DFT results

## Sc3Hf5N8 (scandium hafnium nitride) in R-3m, #166
SevenNet-0 (machine-learned potential) results
shear modulus (Hill average): 100.6 GPa
Young's modulus (Hill average): 265.0 GPa
elastic constant C11: 374.2 GPa
elastic constant C12: 172.0 GPa
elastic constant C13: 184.5 GPa
elastic constant C33: 345.0 GPa

## TiNi5 in F-43m
EAM (force field) results
shear modulus (Hill average): 60.95 GPa
Young's modulus (Hill average): 158.8 GPa
elastic constant C11: 203.6 GPa
elastic constant C12: 98.92 GPa
elastic constant C44: 67.49 GPa
highest zone-centre vibration of the computed cell: 442.2 cm⁻¹